Calculated properties

transition state for the gas-phase ligand-exchange reaction MoOF$_4$ + SiCl$_4$ → MoOClF$_3$ + SiCl$_3$F, singlet path by ωB97X-D3(BJ) → Si-F distance (forming bond) 2.14 Å, Si-F Mayer bond order (forming bond) 0.30
transition state for the gas-phase ligand-exchange reaction SiF$_4$ + SiH(CH$_3$)$_3$ → SiHF$_3$ + SiF(CH$_3$)$_3$, singlet path by ωB97X-D3(BJ) → Si-F distance (breaking bond) 1.79 Å, Si-F Mayer bond order (breaking bond) 0.68, Si-H distance (breaking bond) 1.78 Å, Si-H Mayer bond order (breaking bond) 0.37, Si-H distance (forming bond) 1.56 Å, Si-H Mayer bond order (forming bond) 0.59